| Crystal | Space group | Theory | Remark | Static dielectric constant |
|---|---|---|---|---|
| CaSnN2 | P4/nmm | DFT-PBEsol | doubtful | 88.0 |